First-principles data

Task: estimate the DFT-PBEsol result for Sr3Cu2In4 [C2/m].
Answer: incompressibility 42 GPa